Computed values

| crystal | system | theory | remark | result |
|---|---|---|---|---|
| aqueous reaction Si(NH$_2$)$_2$F-NHSiH$_3$ + HF$_2$⁻ (Si–N scission, SiN_x cluster model) | 1 further explicit water, etchant at 1 mol/L, associative path | ωB97M-V/SMD//B3LYP-D4 | this method missed its lab check; with so few waters the separated reactants lie too high, so the etchant seems too reactive | G$_{rel}$ of the 4th intermediate (adduct, 25 °C, separated reactants as reference) 22.7 kJ/mol; Gibbs free energy of TS5 (H transfer) relative to the separated reactants at 25 °C 29.4 kJ/mol; relative Gibbs energy of intermediate 5 (adduct, 25 °C, separated reactants = 0) 23.3 kJ/mol; Gibbs free energy change from the separated reactants to the product complex at 25 °C -35.5 kJ/mol |
| aqueous reaction SiF$_2$NH(SiH$_2$NH)$_2$ (ring cluster model of silicon nitride) + H$_3$O⁺ with acid hydrolysis of the Si–N bond at SiF$_2$-NH | associative attack at 1 molar etchant, with 3 more water molecules included explicitly | ωB97M-V/C-PCM//B3LYP-D4 | this method missed its lab check | G$_{rel}$ of the 4th intermediate (adduct, 25 °C, separated reactants as reference) 45.6 kJ/mol; relative Gibbs energy of intermediate 5 (adduct, 25 °C, separated reactants = 0) 17.0 kJ/mol; Gibbs energy of the fifth transition state relative to the separated reactants (Si-O forms, 25 °C) 27.1 kJ/mol; relative free energy ΔG of the adduct intermediate Int6 at 25 °C with the separated reactants taken as zero -29.5 kJ/mol; relative Gibbs energy of adduct IM7 at 25 °C (separated reactants = 0) 8.5 kJ/mol; Gibbs energy of the seventh transition state relative to the separated reactants (Si-N breaks, 25 °C) 32.6 kJ/mol |
| silicon nitride wet-etch step in which water, aided by HF, cleaves the Si-N bond of the model cluster SiF$_3$-N(SiH$_3$)$_2$ in aqueous solution | associative attack at 1 molar etchant, with 3 more water molecules included explicitly | LC-ωPBE-D3(BJ)/SMD//B3LYP-D4 | this method missed its lab check | G$_{rel}$ of the 4th intermediate (adduct, 25 °C, separated reactants as reference) -15.9 kJ/mol; Gibbs energy of the fifth transition state relative to the separated reactants (Si-F breaks and 2 H transfers, 25 °C) 42.3 kJ/mol; relative Gibbs energy of intermediate 5 (adduct, 25 °C, separated reactants = 0) 16.3 kJ/mol; free-energy change at 25 °C on going from the separated reactants to the sixth transition state (cleavage of the Si-N bond) 21.6 kJ/mol; Gibbs free energy change from the separated reactants to the product complex at 25 °C -12.5 kJ/mol |
| the aqueous cleavage of the Si-N bond of Si(NH2)F2-NH2 (a cluster model of silicon nitride) by H3PO4 | 3 further explicit waters, etchant at 1 mol/L, associative path | r2SCAN-D4/SMD//B3LYP-D4 | this method missed its lab check | G$_{rel}$ of the 4th intermediate (adduct, 25 °C, separated reactants as reference) -64.2 kJ/mol; Gibbs free energy of TS4 (Si–O bond formation) relative to the separated reactants at 25 °C -45.5 kJ/mol; relative Gibbs energy of intermediate 5 (adduct, 25 °C, separated reactants = 0) -87.9 kJ/mol; relative free energy ΔG of the adduct intermediate Int6 at 25 °C with the separated reactants taken as zero -102.1 kJ/mol; free-energy change at 25 °C on going from the separated reactants to the sixth transition state (cleavage of the Si-N bond) -45.6 kJ/mol; Gibbs free energy change from the separated reactants to the product complex at 25 °C -112.5 kJ/mol |